{"formula": "otherwise H-saturated Ge(110)", "case": "reaction F* + H* → HF(g) (recombinative desorption) at two bonded surface atoms (Ge-F and Ge-H), 1.36 nm² cell", "xc": "r2SCAN+rVV10", "remark": "not checked against measurements", "ΔE to the non-interacting products (reaction energy) [eV]": 1.83, "ΔE_rxn (adsorbed products, before desorption) [eV]": 1.47, "E_des (product) [eV]": 0.35}
{"formula": "dissociation of adsorbed CH3CH(CH3)OH into adsorbed CH3CH(CH3)O and H on Pt(111)", "xc": "RPBE//rev-vdW-DF2", "remark": "not checked against measurements", "energy of reaction with all species adsorbed separately [eV]": 0.84}
{"formula": "AlN", "case": "Hf_Al defect, charge 0, spin 1/2, about Cs symmetry, nucleus: Hf with 5 N at 2.02 to 2.94 Å, part of the defect and with the most spin", "xc": "PBEsol on HSE06 geometries", "Voronoi spin population of the atom [electrons]": 0.270}
{"formula": "Si vacancy near the SiO2/SiC (4H) interface on the polar faces, structure model 3", "case": "3.2 Å into the 4H-SiC from interface 1, the Si face, (0001), of 4H-SiC against SiO2, at a site bonded to 4 C", "xc": "r²SCAN", "remark": "one site in one model; shallow levels aren't counted; the defect moves or rebonds away from this site", "favoured charge state with the Fermi energy at the 4H-SiC VBM [e]": 2, "lowest-formation-energy charge state at the 4H-SiC conduction band minimum [e]": -3}